## cadmium telluride (space group F-43m, No. 216), Frank partial bounding an intrinsic stacking fault, 1/3⟨111⟩ partial dislocation, line along ⟨110⟩, fault in the (111) plane, core configuration of lowest energy found, periodic dipoles with 22 Å between cores
DFT (r2SCAN) results
remark: not checked against measurements
length of the most compressed Cd-Te bond, Te core: 2.70 Å
maximum Cd–Te bond length at the Te core: 3.32 Å
shortest Te–Te bond in the Te dislocation core: 2.78 Å
longest Te–Te bond length in the Te dislocation core: 2.83 Å